Computed values

At the MACE-MPA-0 (machine-learned potential) level, Sc3PO7 [R3m] (remark: without LO-TO splitting) shows a highest phonon wavenumber at q = 0 (without LO–TO splitting) of 976 cm⁻¹.